rVV10 gives CdGe2Cl6 in P-3m1 an E_form of -1.10 eV per atom.

PBE gives yttrium lutetium tantalum oxide (Y5LuTa2O14) in C2/m a theoretical lowest direct bandgap of 3.534 eV.

SevenNet-l3i5 (machine-learned potential) gives manganese magnesium boride (Mn2MgB2) in Cmmm an incompressibility of 124 GPa.

PBE predicts that W3Mo3B2P2 in Amm2 (+2% biaxial strain in the (001) plane) has a density of states N(E) averaged over approximately E_F ± 0.2 eV of 0.551 states/eV per atom, an E_strained − E_unstrained of 13.11 meV/atom and a mean in-plane stress σ_∥ (positive = tensile) of 7.910 GPa.

SevenNet-0 (machine-learned potential) predicts that Ni4MnAl3 in Im-3m has an incompressibility of 144 GPa.

HSE06 gives cubic strontium zirconium oxide in Pm-3m a theoretical lowest direct bandgap of 5.297 eV.

PBE+D3(BJ) gives ordered NbSSe0.5Te0.5 in P3m1 (at the lattice parameters of Mo2S2SeTe) an avg. NN distance r_NN of 2.556 angstrom and an average distance from the Nb site to its 6 nearest neighbors of 2.582 angstrom.

PET-MAD-S 1.6 (machine-learned potential) predicts that TaMo3 in P4/mmm has an E_form of -0.12 eV per atom.

PBE gives gallium aluminum oxide (GaAlO3) in Cm (ε_biax = -1% in the (001) plane) an average electron effective mass of 0.31 m_e.

PBE+D3(BJ) gives rock-salt lithium hydride (+3% uniaxial deformation along [110]) a theoretical energy band gap of 2.76 eV.

r2SCAN gives Na3ScF2Cl4 in I4/mmm (remark: doubtful) an average electron effective mass of 2.56 m_e.

PBE predicts that TaNb in P4/nmm (P4/nmm order with 50% unlike pairs) has an a-axis lattice constant of 3.309 angstrom, a c lattice constant of 13.28 angstrom, a calculated density of 12.51 g/cm³ and an avg. NN distance r_NN of 2.864 angstrom.